DFT results

r²SCAN gives orthorhombic Ba₂O₅W (Pnma) a density of 7.29 g/cm^3, a decomposition energy ΔEd (compound minus competing phases) of -23 meV atom⁻¹ and an E_coh of 6.23 eV per atom.
r²SCAN predicts that trigonal CaCdF₄ (P3̄m1) has a density of 4.79 g/cm^3, a decomposition energy ΔEd (compound minus competing phases) of 1 meV atom⁻¹ and an E_coh of 4.46 eV per atom.
r²SCAN gives hexagonal AgBaP (P6₃/mmc) a density of 5.84 g/cm^3, a decomposition energy ΔEd (compound minus competing phases) of -64 meV atom⁻¹ and an E_coh of 3.65 eV per atom.
r²SCAN gives tetragonal CdCu₂HfS₄ (P4̄2m) a density of 5.06 g/cm^3, a decomposition energy ΔEd (compound minus competing phases) of 150 meV atom⁻¹ and an E_coh of 4.20 eV per atom.
r2SCAN+rVV10 gives SmAgTe2 (P-421m) a density of 6.99 g/cm^3 and a decomposition energy ΔEd (compound minus competing phases) of 22 meV atom⁻¹.
r2SCAN+rVV10 gives tetragonal Ag₃SbSe₄ (I4̄2m) a density of 5.82 g/cm^3, a decomposition energy ΔEd (compound minus competing phases) of 52 meV atom⁻¹, an E_coh of 3.01 eV per atom and an electronic density of states at the Fermi level N(EF) of 0.00 per eV per atom.
r²SCAN predicts that hexagonal CsN₁₆Si₈Ta₃W (P6̄m2) has a density of 5.67 g/cm^3, a decomposition energy ΔEd (compound minus competing phases) of 24 meV atom⁻¹ and an E_coh of 6.26 eV per atom.
HSE06 predicts that Sm2Ge2O7 (Fd-3m) has a density of 7.31 g/cm^3 and a decomposition energy ΔEd (compound minus competing phases) of 53 meV atom⁻¹.
r²SCAN predicts that Fe13Al (P4/mmm) has a density of 7.52 g/cm^3, a decomposition energy ΔEd (compound minus competing phases) of 24 meV atom⁻¹, an E_coh of 4.62 eV per atom and an electronic density of states at the Fermi level N(EF) of 0.66 per eV per atom.
r²SCAN gives trigonal K₂Li₉Nb₁₂O₂₄Rb (P3̄1m) a density of 5.76 g/cm^3, a decomposition energy ΔEd (compound minus competing phases) of 26 meV atom⁻¹ and an E_coh of 5.89 eV per atom.
r²SCAN gives CsSc6Te8 (P2/m) a density of 4.80 g/cm^3, a decomposition energy ΔEd (compound minus competing phases) of 16 meV atom⁻¹, an E_coh of 4.29 eV per atom and an electronic density of states at the Fermi level N(EF) of 0.36 per eV per atom.
r²SCAN predicts that trigonal B₆Hf₃Pb₂Ta (P3m1) has a density of 11.84 g/cm^3, an E_coh of 6.52 eV per atom and an electronic density of states at the Fermi level N(EF) of 0.266 per eV per atom.
r²SCAN gives cubic P₄Sc₃Zr (Pm3̄m) a density of 3.89 g/cm^3, a decomposition energy ΔEd (compound minus competing phases) of -1 meV atom⁻¹, an E_coh of 5.59 eV per atom and an electronic density of states at the Fermi level N(EF) of 0.21 per eV per atom.
r²SCAN gives orthorhombic BaCaO₄Si (Pnma) a density of 4.59 g/cm^3, a decomposition energy ΔEd (compound minus competing phases) of 33 meV atom⁻¹ and an E_coh of 6.15 eV per atom.
r²SCAN predicts that rhombohedral C₇Ti₄V₈ (R3m) (spin polarisation off) has a density of 5.41 g/cm^3, an E_coh of 6.40 eV per atom and an electronic density of states at the Fermi level N(EF) of 0.525 per eV per atom.
r²SCAN predicts that rhombohedral Al₃Ga₅O₁₄Pd (R3) has a density of 5.41 g/cm^3, a decomposition energy ΔEd (compound minus competing phases) of 69 meV atom⁻¹ and an E_coh of 5.20 eV per atom.
r²SCAN gives triclinic GdO₁₆RbSn₁₂Sr₂ (P1) a density of 5.70 g/cm^3, a decomposition energy ΔEd (compound minus competing phases) of 95 meV atom⁻¹ and an E_coh of 4.68 eV per atom.
r2SCAN+U gives hexagonal CsF₁₂Rb₃V₄ (P6₃/mmc) a density of 4.17 g/cm^3 and a decomposition energy ΔEd (compound minus competing phases) of 48 meV atom⁻¹.
r²SCAN gives tetragonal CaCoRuSi₂ (P4/nmm) a density of 5.32 g/cm^3, a decomposition energy ΔEd (compound minus competing phases) of 43 meV atom⁻¹, an E_coh of 5.11 eV per atom and an electronic density of states at the Fermi level N(EF) of 0.56 per eV per atom.
r²SCAN predicts that VCu4 (I4/m) (no spin) has a density of 8.53 g/cm^3 and an electronic density of states at the Fermi level N(EF) of 0.968 per eV per atom.
r²SCAN predicts that tetragonal IrLaSi₃ (I4mm) has a density of 7.60 g/cm^3, a decomposition energy ΔEd (compound minus competing phases) of -60 meV atom⁻¹, an E_coh of 5.91 eV per atom and an electronic density of states at the Fermi level N(EF) of 0.31 per eV per atom.
r²SCAN predicts that NaRhSn (P4/nmm) has a density of 6.00 g/cm^3, a decomposition energy ΔEd (compound minus competing phases) of -50 meV atom⁻¹, an E_coh of 3.68 eV per atom and an electronic density of states at the Fermi level N(EF) of 0.20 per eV per atom.
r²SCAN gives orthorhombic B₄Ga₂VW₂ (Immm) a density of 10.72 g/cm^3, a decomposition energy ΔEd (compound minus competing phases) of 103 meV atom⁻¹, an E_coh of 6.00 eV per atom and an electronic density of states at the Fermi level N(EF) of 0.29 per eV per atom.
r²SCAN gives La3N4H3 (I4mm) a density of 5.36 g/cm^3 and an E_coh of 4.81 eV per atom.
r²SCAN gives tetragonal AgAu₃InPd₅ (P4/nmm) a density of 13.69 g/cm^3, a decomposition energy ΔEd (compound minus competing phases) of 17 meV atom⁻¹, an E_coh of 3.86 eV per atom and an electronic density of states at the Fermi level N(EF) of 0.36 per eV per atom.
r2SCAN+rVV10 gives monoclinic FKO₃Te (P2₁/c) a density of 3.80 g/cm^3, a decomposition energy ΔEd (compound minus competing phases) of -4 meV atom⁻¹ and an E_coh of 3.83 eV per atom.
r²SCAN predicts that tetragonal CoFe₆Zn (P4/mmm) has a density of 8.05 g/cm^3, a decomposition energy ΔEd (compound minus competing phases) of 26 meV atom⁻¹, an E_coh of 4.32 eV per atom and an electronic density of states at the Fermi level N(EF) of 0.43 per eV per atom.
r²SCAN gives orthorhombic Al₇Ga₂Mn₈Sn (Cmcm) a density of 5.43 g/cm^3, a decomposition energy ΔEd (compound minus competing phases) of 39 meV atom⁻¹, an E_coh of 3.57 eV per atom and an electronic density of states at the Fermi level N(EF) of 0.43 per eV per atom.
r²SCAN predicts that tetragonal Hg₇Mg₈Ti (I4/mmm) has a density of 8.33 g/cm^3, a decomposition energy ΔEd (compound minus competing phases) of 30 meV atom⁻¹, an E_coh of 1.54 eV per atom and an electronic density of states at the Fermi level N(EF) of 0.34 per eV per atom.
r²SCAN predicts that orthorhombic CsPbPt₅Te₂ (Cmmm) has a density of 11.87 g/cm^3, an E_coh of 4.42 eV per atom and an electronic density of states at the Fermi level N(EF) of 0.25 per eV per atom.
r2SCAN+rVV10 gives monoclinic F₂O₄SnTe (P2₁/c) a density of 6.11 g/cm^3, a decomposition energy ΔEd (compound minus competing phases) of 56 meV atom⁻¹ and an E_coh of 4.04 eV per atom.
r²SCAN gives orthorhombic CeHf₂N₄ (Pnma) a density of 10.27 g/cm^3, a decomposition energy ΔEd (compound minus competing phases) of 44 meV atom⁻¹ and an E_coh of 6.91 eV per atom.